{"formula": "Y8GeP3Te3", "sg": "R-3m, no. 166", "xc": "r2SCAN+rVV10", "zz component of the Te electric-field-gradient tensor in its principal axis system [×10²¹ V/m²]": -4.31, "electric field gradient asymmetry η at the tellurium nucleus": 0.25}
{"formula": "ErBiCl6", "sg": "C2", "xc": "r2SCAN+rVV10", "effective electron mass in the b direction [m0]": 3.8, "electron effective mass along a [m0]": 4.4, "effective electron mass along c* [m0]": 16}
{"formula": "C13H17ClN4O4", "sg": "P21, no. 4", "xc": "r2SCAN+rVV10", "convex hull distance ΔE_hull [meV per atom]": 243, "cohesive energy per atom [eV/atom]": 4.68, "density ρ [g/cm³]": 1.60}
{"formula": "Au4AgY", "sg": "F-43m, no. 216", "xc": "r2SCAN", "average Bader volume of Y [Å^3]": 15.5, "average Bader volume of Ag [Å^3]": 20.3, "average Bader volume of Au [Å^3]": 20.3}